Simulation summary

tetragonal Sr2MgRhO6 [I4/m] was studied in DFT-r2SCAN, where its electron effective mass equals 0.74 m₀.
Within r2SCAN+U, SrFeNpO5 [C2/c] is found to have an electron effective mass of 2.40 m₀.
Within DFT-r2SCAN, tetragonal NaZnPO4 [I-4] is found to have an electron effective mass of 0.51 m₀.
Within r2SCAN+rVV10, orthorhombic OsOCl2 [Immm] is found to have an electron effective mass of 0.33 m₀.
Within DFT-r2SCAN, Ra2SrPoO6 [R-3] is found to have an electron effective mass of 0.51 m₀.
Within r2SCAN+rVV10, orthorhombic Rb5LaO4 [Pmmn] is found to have an electron effective mass of 0.49 m₀.
MnGe3I8 [R-3m] was studied in r2SCAN+U+rVV10, where its electron effective mass equals 0.40 m₀.
Within DFT-r2SCAN, tetragonal BaSrMo2O8 [I-4m2] is found to have an electron effective mass of 1.30 m₀.